SrCa6Ni2 (Immm) was studied in DFT-r2SCAN, where its ΔE_f equals 0.05 eV per atom.
Within r2SCAN+U+rVV10, CsFe2Cl6 (C2) is found to have a ΔE_f of -1.34 eV per atom.
Within DFT-r2SCAN, Pr2MoTe4O14 (P-1, No. 2) is found to have a ΔE_f of -1.99 eV per atom.
Within r2SCAN+U, LiEuUF8 (I-4, No. 82) is found to have a ΔE_f of -3.84 eV per atom.
Within DFT-r2SCAN, CaNi4GeP2 (P4/mmm) is found to have a ΔE_f of -0.64 eV per atom.
NaNi4(PO4)3 (Pnnm, No. 58) was studied in r2SCAN+U, where its ΔE_f equals -2.05 eV per atom.
Within r2SCAN+rVV10, RbHgPdCl5 (C2/c) is found to have a ΔE_f of -1.12 eV per atom.
Within r2SCAN+rVV10, La2SnI8 (C2/m, No. 12) is found to have a ΔE_f of -1.41 eV per atom.
TlCuTcBr6 (P312) was studied in r2SCAN+rVV10, where its ΔE_f equals -0.57 eV per atom.
CaAl4S7 (Pmn2_1, No. 31) was studied in DFT-r2SCAN, where its ΔE_f equals -1.42 eV per atom.
Within r2SCAN+rVV10, CsLaI4 (Cmc2_1, No. 36) is found to have a ΔE_f of -1.72 eV per atom.
Na9O2Br3 (P-3m1, No. 164) was studied in DFT-r2SCAN, where its ΔE_f equals -1.29 eV per atom.